tetragonal CsKMgSe2 in No. 115 | PBE0@PBE | calculated direct band gap: 3.473 eV
α-alumina in No. 167, at p = 10 GPa | HSE06@PBE | calculated direct band gap: 8.474 eV; vs observed: Al2O3 (sapphire, R-3c) at ambient pressure: band gap 8.86 eV (perpendicular orientation)
cubic silicon nitride | PBEsol | calculated direct band gap: 3.181 eV; vs observed: band gap 4.8 eV (c (cubic))
Sr2HfZrN4 in C2/m, +4.5% uniaxial strain along [100] | GLLB-SC | calculated direct band gap: 1.869 eV